{"compound": "single W adatom on monolayer h-BN under 3% of biaxial tension", "method": "transition-state theory on rev-vdW-DF2", "remark": "the same calculation in r2SCAN+rVV10 missed its lab check on barriers; the saddle is unconfirmed; assumes that the spin changes freely along the path; functionals disagree on its spin; the prefactor is assumed, and may be tenfold off; only a scale, as the barrier is under 3 kT", "surface-diffusion hop rate per path, lowest-barrier direction, 250 °C [s⁻¹]": 9.9e+11, "surface-diffusion hop rate per path, lowest-barrier direction, 400 °C [s⁻¹]": 2.2e+12}
{"compound": "monoclinic HfO2", "space_group": "P21/c", "system": "In on Hf's site next to Sc on Hf's site, charge -1, spin 1/2, about C1 symmetry, nucleus: Hf with 7 O at 2.02 to 2.28 Å, 4.63 Å from the atom with the most spin", "method": "PBEsol on HSE06 geometries", "remark": "a lower, rearranged state exists; the isotropic part lacks core polarization", "¹⁷⁷Hf isotropic hyperfine parameter a_iso [MHz]": 9.64, "¹⁷⁷Hf dipolar HFC A_dip (A∥ = A_iso + 2A_dip) [MHz]": 1.06}